r2SCAN predicts that Nb₄C₂BiS [P6̄m2, #187] has an interband imaginary permittivity ε″ at 0.5 eV of 58, an interband imaginary permittivity ε″ at 0.75 eV of 58, an interband imaginary permittivity ε″ at 1 eV of 59, an interband imaginary permittivity ε″ at 1.25 eV of 40, an interband imaginary permittivity ε″ at 1.5 eV of 38 and an interband imaginary permittivity ε″ at 2 eV of 20.
r2SCAN predicts that NiPtCu [P4/nmm] has an interband imaginary permittivity ε″ at 0.5 eV of 109, an interband imaginary permittivity ε″ at 0.75 eV of 70, an interband imaginary permittivity ε″ at 1 eV of 48, an interband imaginary permittivity ε″ at 1.25 eV of 33, an interband imaginary permittivity ε″ at 1.5 eV of 27 and an interband imaginary permittivity ε″ at 2 eV of 18.
r2SCAN gives CaAu₂ZnAl₂ [P3̄m1, #164] an interband imaginary permittivity ε″ at 0.5 eV of 50, an interband imaginary permittivity ε″ at 0.75 eV of 33, an interband imaginary permittivity ε″ at 1 eV of 16, an interband imaginary permittivity ε″ at 1.25 eV of 19, an interband imaginary permittivity ε″ at 1.5 eV of 17 and an interband imaginary permittivity ε″ at 2 eV of 24.
r2SCAN gives Pd5InP [P4/mmm] an interband imaginary permittivity ε″ at 0.5 eV of 22, an interband imaginary permittivity ε″ at 0.75 eV of 40, an interband imaginary permittivity ε″ at 1 eV of 71, an interband imaginary permittivity ε″ at 1.25 eV of 43, an interband imaginary permittivity ε″ at 1.5 eV of 31 and an interband imaginary permittivity ε″ at 2 eV of 24.
r2SCAN gives TiRuRhGa [F4̄3m, #216] an interband imaginary permittivity ε″ at 3 eV of 28 and an interband imaginary permittivity ε″ at 5 eV of 11.
r2SCAN predicts that Sc5Pt2Ga5 [C2/m] has an interband imaginary permittivity ε″ at 3 eV of 14 and an interband imaginary permittivity ε″ at 5 eV of 10.
r2SCAN predicts that Y4CuAg3 [P4/mmm] has an interband imaginary permittivity ε″ at 0.5 eV of 56, an interband imaginary permittivity ε″ at 0.75 eV of 52, an interband imaginary permittivity ε″ at 1 eV of 26, an interband imaginary permittivity ε″ at 1.25 eV of 11, an interband imaginary permittivity ε″ at 1.5 eV of 6.7 and an interband imaginary permittivity ε″ at 2 eV of 5.9.
r2SCAN predicts that MoRh₅Pt₂ [Pbam, #55] has an interband imaginary permittivity ε″ at 3 eV of 20 and an interband imaginary permittivity ε″ at 5 eV of 4.9.
r2SCAN predicts that CaAu6Zn6 [P6/mmm] has an interband imaginary permittivity ε″ at 3 eV of 7.5 and an interband imaginary permittivity ε″ at 5 eV of 4.8.
r2SCAN predicts that CuIn₂Ga₈ [P4/mmm, #123] has an interband imaginary permittivity ε″ at 3 eV of 7.9 and an interband imaginary permittivity ε″ at 5 eV of 2.4.
r2SCAN predicts that Nb₂Ru₃Zn₂ [C2/m, #12] has an interband imaginary permittivity ε″ at 0.5 eV of 53, an interband imaginary permittivity ε″ at 0.75 eV of 28, an interband imaginary permittivity ε″ at 1 eV of 27, an interband imaginary permittivity ε″ at 1.25 eV of 26, an interband imaginary permittivity ε″ at 1.5 eV of 26 and an interband imaginary permittivity ε″ at 2 eV of 32.
r2SCAN gives Pt₅Ge [C2/m, #12] an interband imaginary permittivity ε″ at 3 eV of 14 and an interband imaginary permittivity ε″ at 5 eV of 7.7.